Computed values

Zr$_3$Si$_2$As$_4$ (#129) | r²SCAN | volume 19 Å³ per atom